Q: What does r2SCAN meta-GGA give for an O atom (bonded to 2 Ga and 1 Zn; 2.65 Å from the defect) at an O vacancy (charge 0; the missing O was bonded to 2 Ga and 1 Zn; nearest metals Ga at 1.6 Å, Ga at 1.7 Å, Zn at 2.6 Å, Ga at 3.3 Å and Zn at 3.5 Å) in low-density a-InGaZnO$_4$ (ρ = 5.24 g/cm³) (remark: such values missed their lab check; a learned potential made the glass; the sign means little, as η is near 1)?
A: The quadrupole coupling C_Q of ¹⁷O is -4.37 MHz and the field-gradient asymmetry η is 0.90.